| Formula | Symmetry | Theory | Computed band gap [eV] |
|---|---|---|---|
| Ga2AlTe4 | I-42m | HISS+SOC | 0.00 |